Computed values

[HSE] Zr2NiZn3, (10-10)-oriented film, with a thickness of about 9 Å, orientation given in the ordered crystal's own axes (remark: doubtful): work function = 3.58 eV
[HSE] Ga2GeO5 [Cmcm], (001) surface, 14.4 Å film: computed smallest direct gap = 4.278 eV
[HSE] Na2AgTlF6 [R3, rhombohedral], neutral antisite thallium on the silver sublattice, 40-site supercell: computed widest gap near the Fermi level = 3.244 eV, computed gap between filled and empty levels = 3.244 eV
[PET-MAD-S 1.6 (machine-learned potential)] Pb3Sn2HgTe6 [Pm, monoclinic], neutral vacant tin site (site 1 of 2), 24-atom host supercell, chemical potentials taken from the elemental phases: formation energy = 0.83 eV
[rVV10] Bi2STeI2 [Pm, monoclinic], two-dimensional crystal, N = 3 layers: cleavage energy = 0.33 J/m²
[RS-DDH] Lu2GeSiO7 [Cm, monoclinic]: computed widest gap near the Fermi level = 7.452 eV, computed gap between filled and empty levels = 7.452 eV
[r2SCAN-L] Mn3V3Si2 [Pn-3m, cubic] (remark: doubtful: it includes the strain energy of another functional's geometry): energy of mixing from Mn3Si and V3Si in the Fm-3m structure = 35.34 meV/atom
[GGA-PBEsol] Sc3Ta2NbC6 [C2/m, monoclinic], (010) face, 4.8 Å slab: surface energy = 3.62 J/m²